Computed values

Lu2RhNi3 (R-3m) / PBEsol / calculated energy band gap 0.0 eV
Zn7S6Te (Imm2) / HSE06 / volume 21 Å^3/atom